Task: estimate the r2SCAN result for Nb3Te4 (P6_3/m).
Answer: calculated energy gap 0.00 eV
As measured, Nb3Te4 (P63/m) has a band gap of 0 eV (Nb3Te4 type, a metal, no gap).

Q: What does RPBE give for the (20-1) surface plane of La2NiCu2 (C2/m)?
A: The RPBE molecular adsorption energy of N2 is -0.50 eV.

Q: What does r²SCAN, harmonic give for LaHf2NbC2N2 (R-3m)?
A: The lowest Γ-point optical phonon frequency (r2SCAN, negative if imaginary) is 86 cm⁻¹, the highest Γ-point phonon frequency without LO-TO splitting (r2SCAN) is 673 cm⁻¹, the r2SCAN minimum phonon frequency ω_min over cell-doubling modes (< 0 if imaginary) is 51 cm⁻¹, the largest imaginary phonon frequency (r2SCAN, given as negative, 0 if none) is 0 cm⁻¹, the ω_max (r2SCAN) is 673 cm⁻¹ and the average phonon frequency ⟨ω⟩ calculated with r2SCAN is 333 cm⁻¹.

Q: What does HSE06 give for Be7Al2P2S4Cl6 (C222)?
A: The calculated energy gap is 4.01 eV.

Q: What does r²SCANh give for TaIrSi (F-43m)?
A: The calculated minimum direct energy gap is 2.27 eV, the calculated band gap including spin-orbit coupling is 1.45 eV, the density is 12.95 g/cm3 and the formation energy with respect to competing phases is 41 meV per atom.

Task: estimate the r2SCAN result for the (10-2) surface plane of Zr6Sn2C (P2_1/c).
Answer: specific surface energy 1.60 J m-2

Task: estimate the r²SCAN+rVV10 result for CdBeSe2 (I-42d).
Answer: V/N 21.9 Å³/atom

Q: What does r2SCAN give for CaLaTa4N8 (Amm2)?
A: The V/N is 12.1 Å³/atom.